{"compound": "clean GaAs(110)", "system": "neutral Be atom on Ga's site, 1.35 nm² cell", "method": "RPBE//r²SCAN+rVV10", "remark": "r2SCAN+rVV10 missed its lab check", "segregation energy from the sixth atomic layer to the top atomic layer (negative if favourable) [eV]": 0.44, "segregation energy from the sixth atomic layer to the second atomic layer (negative if favourable) [eV]": 0.18, "segregation energy from the sixth atomic layer to the third atomic layer (negative if favourable) [eV]": 0.03, "segregation energy from the sixth atomic layer to the fourth atomic layer (negative if favourable) [eV]": 0.01}
{"compound": "clean (110) face of InSb", "system": "neutral Si atom on In's site, 1.80 nm² surface cell", "method": "HSE06-D3(BJ)//r²SCAN+rVV10", "remark": "r2SCAN+rVV10 missed its lab check", "segregation energy from the sixth atomic layer to the top atomic layer (negative if favourable) [eV]": -0.61, "segregation energy from the sixth atomic layer to the second atomic layer (negative if favourable) [eV]": -0.29, "segregation energy from the sixth atomic layer to the third atomic layer (negative if favourable) [eV]": -0.11, "segregation energy from the sixth atomic layer to the fourth atomic layer (negative if favourable) [eV]": -0.02}
{"compound": "H-terminated Ge(110)", "system": "neutral S atom on Ge's site, 1.36 nm² surface cell", "method": "rev-vdW-DF2//r²SCAN+rVV10", "remark": "r2SCAN+rVV10 missed its lab check; includes a rearrangement of the surface", "segregation energy from the sixth atomic layer to the top atomic layer (negative if favourable) [eV]": -0.86, "segregation energy from the sixth atomic layer to the second atomic layer (negative if favourable) [eV]": -0.50, "segregation energy from the sixth atomic layer to the third atomic layer (negative if favourable) [eV]": -0.12}
{"compound": "clean (110) face of GaP", "system": "neutral C atom on P's site, 1.25 nm² surface cell", "method": "r²SCAN+rVV10", "remark": "this method missed its lab check", "segregation energy from the sixth atomic layer to the top atomic layer (negative if favourable) [eV]": -0.15, "segregation energy from the sixth atomic layer to the second atomic layer (negative if favourable) [eV]": -0.18, "segregation energy from the sixth atomic layer to the third atomic layer (negative if favourable) [eV]": 0.07, "segregation energy from the sixth atomic layer to the fourth atomic layer (negative if favourable) [eV]": -0.05}
{"compound": "clean (110) face of AlAs", "system": "neutral Sb atom on As's site, 1.36 nm² surface cell", "method": "RPBE//r²SCAN+rVV10", "remark": "r2SCAN+rVV10 missed its lab check", "segregation energy from the sixth atomic layer to the top atomic layer (negative if favourable) [eV]": -0.46, "segregation energy from the sixth atomic layer to the second atomic layer (negative if favourable) [eV]": -0.07, "segregation energy from the sixth atomic layer to the third atomic layer (negative if favourable) [eV]": -0.10, "segregation energy from the sixth atomic layer to the fourth atomic layer (negative if favourable) [eV]": -0.01}
{"compound": "bare GaAs(110) with an in-plane strain of −3.0%", "system": "neutral Zn atom on Ga's site, 1.27 nm² surface cell", "method": "HSE06-D3(BJ)//r²SCAN+rVV10", "remark": "r2SCAN+rVV10 missed its lab check; its electronic state is in doubt", "segregation energy from the sixth atomic layer to the top atomic layer (negative if favourable) [eV]": -0.03, "segregation energy from the sixth atomic layer to the second atomic layer (negative if favourable) [eV]": -0.01, "segregation energy from the sixth atomic layer to the third atomic layer (negative if favourable) [eV]": 0.02, "segregation energy from the sixth atomic layer to the fourth atomic layer (negative if favourable) [eV]": -0.01}
{"compound": "H-terminated Ge(110)", "system": "neutral Bi atom on Ge's site, 1.36 nm² surface cell", "method": "RPBE//r²SCAN+rVV10", "remark": "r2SCAN+rVV10 missed its lab check", "segregation energy from the sixth atomic layer to the top atomic layer (negative if favourable) [eV]": -0.31, "segregation energy from the sixth atomic layer to the second atomic layer (negative if favourable) [eV]": -0.18, "segregation energy from the sixth atomic layer to the third atomic layer (negative if favourable) [eV]": -0.02, "segregation energy from the sixth atomic layer to the fourth atomic layer (negative if favourable) [eV]": -0.02, "segregation energy from the sixth atomic layer to the top atomic layer, with that site's H gone to the gas as ½ H2 (negative if favourable) [eV]": -1.70}
{"compound": "bare GaAs(110) with an in-plane strain of +3.0%", "system": "neutral Al atom on Ga's site, 1.44 nm² surface cell", "method": "ωB97M-V//r²SCAN+rVV10", "remark": "r2SCAN+rVV10 missed its lab check", "segregation energy from the sixth atomic layer to the top atomic layer (negative if favourable) [eV]": 0.23, "segregation energy from the sixth atomic layer to the second atomic layer (negative if favourable) [eV]": -0.03, "segregation energy from the sixth atomic layer to the third atomic layer (negative if favourable) [eV]": 0.01, "segregation energy from the sixth atomic layer to the fourth atomic layer (negative if favourable) [eV]": 0.00}
{"compound": "clean (110) face of GaSb", "system": "neutral B atom on Ga's site, 1.58 nm² surface cell", "method": "HSE06-D3(BJ)//r²SCAN+rVV10", "remark": "r2SCAN+rVV10 missed its lab check", "segregation energy from the sixth atomic layer to the top atomic layer (negative if favourable) [eV]": 0.06, "segregation energy from the sixth atomic layer to the second atomic layer (negative if favourable) [eV]": -0.12, "segregation energy from the sixth atomic layer to the third atomic layer (negative if favourable) [eV]": -0.07, "segregation energy from the sixth atomic layer to the fourth atomic layer (negative if favourable) [eV]": -0.02}